Simulation summary

TiZrW2Si2 (I4mm) was studied in r2SCAN meta-GGA, where its calculated density equals 9.431 g/cm³, its mean nearest-neighbour (NN) spacing equals 2.666 Å, its cell parameter a equals 3.761 Å, its c lattice constant equals 14.01 Å and its average of the 8 shortest interatomic distances from the W site equals 2.659 Å.

CrTe2 (chromium ditelluride) (Pa-3) was studied in r2SCAN meta-GGA, where its calculated density equals 6.721 g/cm³, its mean nearest-neighbour (NN) spacing equals 2.776 Å, its cell parameter a equals 6.721 Å and its mean interatomic distance between tellurium and its 4 nearest neighbouring atoms equals 2.841 Å.

Within r2SCAN meta-GGA, ZrAgZn (P-6m2) is found to have a calculated density of 8.269 g/cm³, a mean nearest-neighbour (NN) spacing of 2.736 Å, a cell parameter a of 4.608 Å, a c lattice constant of 2.888 Å and an average of the 14 shortest interatomic distances from the Zr site of 3.007 Å.

Zn4SiGe3N8 (P1) was studied in r2SCAN meta-GGA, where its calculated density equals 5.810 g/cm³, its mean nearest-neighbour (NN) spacing equals 1.863 Å, its cell parameter a equals 5.145 Å, its b equals 5.392 Å, its c lattice constant equals 6.383 Å and its mean interatomic distance between silicon and its 4 nearest neighbouring atoms equals 1.755 Å.

ScMg6Y (P4/mmm) was studied in r2SCAN meta-GGA, where its calculated density equals 2.406 g/cm³, its mean nearest-neighbour (NN) spacing equals 3.204 Å, its cell parameter a equals 6.488 Å, its c lattice constant equals 4.585 Å and its average of the 12 shortest interatomic distances from the Sc site equals 3.220 Å.

TiMnNiAl (F-43m) was studied in r2SCAN meta-GGA, where its calculated density equals 6.297 g/cm³, its mean nearest-neighbour (NN) spacing equals 2.527 Å, its cell parameter a equals 5.836 Å and its average of the 8 shortest interatomic distances from the Mn site equals 2.527 Å.

Within r2SCAN meta-GGA, CaMg2Ag3 (P4/mmm) is found to have a calculated density of 5.613 g/cm³, a mean nearest-neighbour (NN) spacing of 2.917 Å, a cell parameter a of 3.431 Å, a c lattice constant of 10.36 Å and an Ag-site bond distance averaged over the first neighbor shell of 3.130 Å.

Within r2SCAN meta-GGA, PtAg5 (P-6m2) is found to have a calculated density of 12.10 g/cm³, a mean nearest-neighbour (NN) spacing of 2.852 Å, a cell parameter a of 2.852 Å, a c lattice constant of 14.31 Å and a minimum pair distance r_min around Pt sites of 2.852 Å.